Simulation summary

crystal & symmetry & case & experiment & method & frequency of the lowest Γ-point optical mode (negative values denote imaginary frequencies) [cm⁻¹] & relative permittivity εr (electronic contribution, averaged over directions) \\
\hline
wurtzite BeTe & P63mc & -2.4% biaxial strain in the (0001) plane & unstrained BeTe (zinc blende, F-43m): electronic permittivity = 7 (298 K, infrared reflection) & DFT-PBE & 67.79 & 7.472 \\